Simulation summary

r²SCAN run on MoP2 (Cmc2_1, orthorhombic), [100] axis strained uniaxially by -0.5% finished: longest distance from Mo to its first shell of neighbours = 2.509 Å, mean transverse strain = 0.103 %